DFT results

ωB97M-V//ωB97X-D3(BJ) gives the gas-phase dissociative electron attachment e⁻ + Ga(vinyl)3 → Ga(vinyl)2⁻ + C2H3 (remark: not checked against measurements) a thermochemical threshold at 0 K of 2.33 eV.
harmonic transition-state theory on r²SCAN+rVV10//rev-vdW-DF2 gives the reaction CH3NH2* → CH2NH2* + H* on Mo/N-terminated β-Mo2N(001) (remark: the same calculation in rev-vdW-DF2 missed its lab check on barriers; the program warned about an electronic state) a lg(k$_{rev}$/s⁻¹) at 300 °C, site-normalised, unit coverages of 3.7.